With PET-OMat-S (machine-learned potential), we obtain for Ge on the Mn site (next to 4 Co and 4 Mn) in AlCoMn2 (space group F-43m, #216) (1 out of 16) a substitution energy of 0.3 eV.

With HSE06 hybrid DFT, we obtain for a (001) slab of BNi2Pd (space group Cmcm, #63) (10.0 Å thin film) (remark: doubtful: it includes the strain energy of another functional's geometry) a surface energy of 1.9 J/m2.

With GGA-PBEsol, we obtain for F on the O site in B2BaO6Pb (space group R-3, #148) (1 out of 24) a net spin moment of the cell of 1 μB and a largest spin moment on one atom of 0.151 μB.

Calculations on the (100) surface of MnFe2Ni3 (space group C2/m) (7.4 Å film) with r2SCAN+rVV10 (remark: doubtful: it includes the strain energy of another functional's geometry) yield a surface energy of 2.6 J/m2.

With HSE06 hybrid DFT, we obtain for a neutral Mg vacancy defect (site 2 of 3) in BiMg4Sn3Sr2 (space group P-4m2, #115) (30-atom host supercell, chemical potentials taken from the elemental phases) (remark: doubtful: it includes the strain energy of another functional's geometry) a defect formation energy of 1.8 eV.

With DFT-LDA, we obtain for AlAs2Ga3In2P4 (space group C2, #5) a mean electron mass of 0.06 m_e.

Calculations on a (110) slab of AsB2P (space group I-42d, #122) (6.6 Å thin film) with GGA-PBEsol yield an ionization energy of 5.5 eV.

Calculations on MnTa2W (space group P4/mmm, #123) with MACE-MPA-0 (machine-learned potential) yield a shear modulus (Hill average) of 101.6 GPa, a Young's modulus (Hill average) of 273.1 GPa, an elastic constant C11 of 467.1 GPa, an elastic constant C12 of 201.5 GPa, an elastic constant C13 of 212.2 GPa and an elastic constant C33 of 440.8 GPa.

With rMS-RPBEl, we obtain for Pd2AgAuSb8 (space group I4/mmm) a theoretical band gap of 0.0 eV.

Calculations on Al8As7Cd2PS2 (space group Pm, #6) with PBEsol+D3(BJ) (remark: doubtful: it includes the strain energy of another functional's geometry) yield an energy of mixing from CdAl4P4S and CdAl4As4S in the R3m structure of 1.388 meV/atom.

Calculations on the (11-20) surface of BaAgZn2 (space group R3m) (4.5 Å film) with HSE06 hybrid DFT (remark: doubtful: it includes the strain energy of another functional's geometry) yield a surface energy of 0.6 J/m2.

With HSE06 hybrid DFT, we obtain for a neutral Rh antisite on the Mg site (next to 3 Rh) in Ba4CuMg2Rh (space group P-6m2, #187) (periodic cell with 32 atoms) a density of states within about 0.4 eV of the Fermi level of 0.704 states/eV per atom.